Computed values

formula	case	method	remark	result
Si(100)-(2×1) with two F atoms per dimer, one at each end	surface Si atom (bonded to F and 3 Si, and to N of the adsorbate; 1.2 Å below the adsorbate-free surface's top heavy atom) beside intact adsorbed ZrCp(NMe2)3, coverage = 0.85/nm2	r2SCAN on r2SCAN+rVV10 geometries	at best metastable, as a reacted form is lower	net Bader charge of the silicon atom in the ground state 1.26 e; q_Bader(Si) with the core hole (hole charge included) 0.16 e
clean β-Si₃N₄(10-10) surface	surface Si atom (bonded to 3 N; 0.2 Å below the adsorbate-free surface's top heavy atom; Si-N 1.64 to 1.67 Å) beside reacted SiCl4 (split into Cl2Si (on N) and 2 × Cl (on Si)), coverage = 0.76/nm2	r2SCAN on r2SCAN+rVV10 geometries	other products may be lower	net Bader charge of the silicon atom in the ground state 2.96 e; q_Bader(Si) with the core hole (hole charge included) 2.78 e
α-cristobalite SiO2(101) with 4.9 single silanols per nm²	Si atom (in C2H6ClO3Si; bonded to O, C and Cl, and to O of the surface) of the adsorbed product of the step O-SiMe2Cl* + O3 → O-SiMeCl(OOOMe)* (earlier: SiMe2Cl2 binds at O-H and loses Cl as HCl), coverage 0.61 per nm²	r2SCAN on r2SCAN+rVV10 geometries	the product may have lower forms	net Bader charge of the silicon atom in the ground state 3.02 e; q_Bader(Si) with the core hole (hole charge included) 2.70 e; ΔN_Bader of the adsorbate (core-hole state minus ground state, overestimates charge transfer) 0.21